Computed values

We ran r2SCAN on AgBiO2 (R-3m) and found that its V/N is 18 Å³/atom.